DFT results

Within rSCAN, PdRuZn₂ in P4/mmm is found to have a density of states within about 0.2 eV of the Fermi energy of 0.856 states/eV per atom and an average electron speed at the Fermi level of 3.507 10⁵ m/s.
In₂Ni₃W in P4/mmm (on the lattice of WNi3Mg2) was studied in HSE06 hybrid DFT, where its density of states within about 0.2 eV of the Fermi energy equals 0.472 states/eV per atom.
PbSiGe6 in I-4 was studied in r²SCAN+SOC, where its density of states within about 0.2 eV of the Fermi energy equals 0.012 states/eV per atom.
Pd₂Ta₃ in I4/mmm was studied in r2SCAN meta-GGA, where its density of states within about 0.2 eV of the Fermi energy equals 0.647 states/eV per atom, its free-carrier plasma energy averaged over all directions equals 5.088 eV, its ω_p (basal plane) equals 5.728 eV, its ħω_p,c equals 3.473 eV, its direction-averaged ρλ equals 9.926 10⁻¹⁶ Ω m² and its in-plane ρλ product equals 7.876 10⁻¹⁶ Ω m².
Within AM05, CuGaPt₂ in P4/mmm is found to have a density of states within about 0.2 eV of the Fermi energy of 0.193 states/eV per atom and an average electron speed at the Fermi level of 5.673 10⁵ m/s.
Mg3Ca in Pm-3m was studied in HSE06 hybrid DFT, where its density of states within about 0.2 eV of the Fermi energy equals 0.517 states/eV per atom and its average electron speed at the Fermi level equals 8.349 10⁵ m/s.
As₅Ti₄ in I4/m was studied in DFT (PBEsol), where its density of states within about 0.2 eV of the Fermi energy equals 0.445 states/eV per atom, its isotropic shear modulus μ (Hill approximation) equals 54.47 GPa, its Hill-averaged Young's modulus equals 138.1 GPa, its stiffness matrix element C11 equals 195.3 GPa, its stiffness matrix element C12 equals 57.95 GPa and its stiffness matrix element C13 equals 33.22 GPa.
ditantalum silicide in P3̄m1 (-2% biaxial strain in the (10-10) plane) was studied in DFT-LDA, where its density of states within about 0.2 eV of the Fermi energy equals 0.432 states/eV per atom and its average electron speed at the Fermi level equals 5.108 10⁵ m/s.
Ge₆TaV₂ in C222 was studied in r²SCAN+SOC, where its density of states within about 0.2 eV of the Fermi energy equals 0.472 states/eV per atom.
Ba2Cd2In in Immm was studied in r²SCAN+SOC, where its density of states within about 0.2 eV of the Fermi energy equals 0.735 states/eV per atom.
Within HSE06 hybrid DFT, CaGeZn in P4/nmm (on the lattice of CaZnSn) is found to have a density of states within about 0.2 eV of the Fermi energy of 0.144 states/eV per atom.
BaIn₂Mg₂ in I4/mmm was studied in DFT (PBEsol), where its density of states within about 0.2 eV of the Fermi energy equals 0.521 states/eV per atom.
Z phase (CrNNb) was studied in OFR2, where its density of states within about 0.2 eV of the Fermi energy equals 0.377 states/eV per atom.
Within rMS-RPBEl, Cu₂Lu in Fd3̄m (on the lattice of LuIr2) is found to have a density of states within about 0.2 eV of the Fermi energy of 0.695 states/eV per atom.
AsPTa in P4/nmm was studied in HSE03, where its density of states within about 0.2 eV of the Fermi energy equals 0.324 states/eV per atom.
Within r²SCAN+SOC, C₂HfN₂Ti₃ in Pmmm is found to have a density of states within about 0.2 eV of the Fermi energy of 0.277 states/eV per atom.
Within r²SCAN+rVV10, Te₆Ti₂Zr in P3̄1m is found to have a density of states within about 0.2 eV of the Fermi energy of 0.396 states/eV per atom.
titanium aluminide in Fd3̄m was studied in vdW-DF2, where its density of states within about 0.2 eV of the Fermi energy equals 1.149 states/eV per atom, its average electron speed at the Fermi level equals 2.751 10⁵ m/s, its near-E_F spin polarization equals -22.89 % and its largest local magnetic moment (spin contribution) equals 0.804 μ_B.
AgSnZr in P6₃mc was studied in r2SCAN meta-GGA, where its density of states within about 0.2 eV of the Fermi energy equals 0.315 states/eV per atom, its free-carrier plasma energy averaged over all directions equals 2.830 eV, its ω_p (basal plane) equals 1.790 eV, its ħω_p,c equals 4.198 eV, its direction-averaged ρλ equals 28.43 10⁻¹⁶ Ω m² and its in-plane ρλ product equals 69.41 10⁻¹⁶ Ω m².
AlSn₂Y in I4/mmm was studied in HSE06 hybrid DFT, where its density of states within about 0.2 eV of the Fermi energy equals 0.350 states/eV per atom and its average electron speed at the Fermi level equals 8.664 10⁵ m/s.
Within DFT (PBEsol), AgRu in P3m1 (on the lattice of RuIr) is found to have a density of states within about 0.2 eV of the Fermi energy of 0.946 states/eV per atom, a free-carrier plasma energy averaged over all directions of 5.668 eV, an ω_p (basal plane) of 6.340 eV, a ħω_p,c of 4.001 eV, a direction-averaged ρλ of 7.050 10⁻¹⁶ Ω m² and an in-plane ρλ product of 5.597 10⁻¹⁶ Ω m².
Within HSEsol, Hf₂NiTi in P4mm is found to have a density of states within about 0.2 eV of the Fermi energy of 0.782 states/eV per atom and an average electron speed at the Fermi level of 3.227 10⁵ m/s.
Within mTASK, Fe2CoPtNi2 in P4mm (-0.8% biaxial strain in the (110) plane) is found to have a density of states within about 0.2 eV of the Fermi energy of 0.745 states/eV per atom, a near-E_F spin polarization of -65.53 % and a largest local magnetic moment (spin contribution) of 3.205 μ_B.
Within optB88-vdW, NbRu₃ in I4/mmm is found to have a density of states within about 0.2 eV of the Fermi energy of 1.101 states/eV per atom and an average electron speed at the Fermi level of 4.386 10⁵ m/s.
Within r²SCAN+SOC, BaAgAl in P4/nmm is found to have a density of states within about 0.2 eV of the Fermi energy of 0.899 states/eV per atom.
Hf₂O in P3̄m1 was studied in revTPSS, where its density of states within about 0.2 eV of the Fermi energy equals 0.240 states/eV per atom and its average electron speed at the Fermi level equals 6.574 10⁵ m/s.
AgInIrMg in F4̄3m was studied in AM05, where its density of states within about 0.2 eV of the Fermi energy equals 0.397 states/eV per atom and its average electron speed at the Fermi level equals 7.961 10⁵ m/s.
Se₄Sn₃Te₂ in P3̄m1 (+0.8% uniaxial strain along [11-20]) was studied in r²SCAN+D3(BJ)+SOC, where its density of states within about 0.2 eV of the Fermi energy equals 0.148 states/eV per atom.
Within r2SCAN meta-GGA, FePbRuZr in F4̄3m (on the lattice of ZrRuFeSn) is found to have a density of states within about 0.2 eV of the Fermi energy of 0.186 states/eV per atom, an average electron speed at the Fermi level of 1.765 10⁵ m/s and a largest local magnetic moment (spin contribution) of 0.000 μ_B.
Within HSE06 hybrid DFT, manganese ditelluride in P6₃/mmc (remark: not the ground state) is found to have a density of states within about 0.2 eV of the Fermi energy of 0.369 states/eV per atom, a near-E_F spin polarization of 22.04 % and a largest local magnetic moment (spin contribution) of 4.155 μ_B. As measured, MnTe2 (cubic, Pa-3) has an ordered moment of 5 μB (for Mn, 4.2 K).
Within r2SCAN meta-GGA, Ru4NiAl5 in P4/mmm is found to have a density of states within about 0.2 eV of the Fermi energy of 0.611 states/eV per atom.
MoS₄Sn in Cm (+4.5% biaxial strain in the (100) plane) was studied in HSE06 hybrid DFT, where its density of states within about 0.2 eV of the Fermi energy equals 0.257 states/eV per atom.